* zinc-blende GeSi (space group F-43m), Mg on the Ge site, ordered configuration, charge state 0, spin S = 2/2, n_def = 1 × 10²⁰ cm⁻³: HSE06 (partly with r2SCAN force constants) + T-matrix and Boltzmann transport (remark: the same calculation in r2SCAN missed its lab check; leaves out scattering by the defect's spin or reorientation; the change in the bonds probably reaches beyond the atoms calculated; rough, as its electronic state depends on the k-points; the real, disordered material conducts heat much less well) mean defect-induced phonon scattering rate at 0.5 THz 0.057 ns⁻¹, mean defect-induced phonon scattering rate at 1 THz 1.0 ns⁻¹, mean defect-induced phonon scattering rate at 1.5 THz 6.4 ns⁻¹, mean defect-induced phonon scattering rate at 2 THz 40 ns⁻¹, mean defect-induced phonon scattering rate at 3 THz 110 ns⁻¹, mean defect-induced phonon scattering rate at 4 THz 74 ns⁻¹
* glassy Al2O3, reaction Al-O + NH3 → Al-NH2 + H-O of one molecule with one Al-O bond, lowest obtained in a survey of bonds of the same type: r2SCAN+rVV10 (remark: barely checked against measurements; a learned potential made the glass; probably about 0.2 eV too low, to judge by coupled cluster on molecules; the search is unsure in glasses with a metal; the molecule may have easier ways to react; includes a lasting rearrangement of the glass) energy of the activated complex relative to the free gas and the bare glass 0.34 eV
* gaseous SiClI2, name: chlorodiiodosilyl radical: ωB97M-V//ωB97X-D3(BJ) weight of I-centered 5p orbitals in the relaxed anion's excess-electron orbital 39 %, weight of Si-centered 3p orbitals in the relaxed anion's excess-electron orbital 26 %, weight of Si-centered 3s orbitals in the relaxed anion's excess-electron orbital 25 %, weight of Cl-centered 3p orbitals in the relaxed anion's excess-electron orbital 9 %, root-mean-square (RMS) radius of the orbital occupied by the extra electron in the geometry-optimized anion 2.3 Å
* non-crystalline Ga2O3, Ga atom (bonded to 5 O; to 4 O without the defect; 3.90 Å from the defect) at an O vacancy (charge +2; the missing O was bonded to 3 Ga; nearest metals Ga at 2.1 Å, Ga at 2.4 Å, Ga at 3.0 Å, Ga at 3.2 Å and Ga at 3.5 Å): HSE06 on r2SCAN geometries (remark: such values missed their lab check; a learned potential made the glass; the structure isn't a minimum in HSE06; includes a lasting rearrangement of the glass) ⁷¹Ga C_Q 32.6 MHz